{"compound": "GaAl3P4", "space_group": "P-43m", "system": "Mn-on-Al substitution, atomically ordered alloy, growth limit most favourable to defect formation, manganese and aluminum chemical potentials of -0.71 and -0.98 eV, respectively, measured from the elements", "method": "r2SCAN with HSE06 band edges", "remark": "the defect may not keep this charge in a larger cell; not checked against measurements", "defect formation energy at the valence band maximum (q = -2) [eV]": 5.15}
{"compound": "Mg3CdTe4", "space_group": "P-43m", "system": "Co-on-Cd substitution, atomically ordered alloy, growth limit most favourable to defect formation, cobalt and cadmium chemical potentials of 0 and -0.72 eV, respectively, measured from the elements", "method": "r2SCAN+rVV10 with HSE06 band edges", "remark": "not checked against measurements", "defect formation energy at the valence band maximum (q = +1) [eV]": 0.60, "defect formation energy at the valence band maximum (q = 0) [eV]": 0.63, "defect formation energy at the valence band maximum (q = -1) [eV]": 2.81, "E_form (EF at midgap) [eV]": 0.63}
{"compound": "Si2CN4", "space_group": "Aea2", "system": "Pd in an interstitial position, atoms exchanged with reservoirs of the pure elements", "method": "HSE06", "remark": "a lower state may be missing; a hybrid suits this metal reservoir poorly; not checked against measurements", "defect formation energy at the valence band maximum (q = -2) [eV]": 10.76}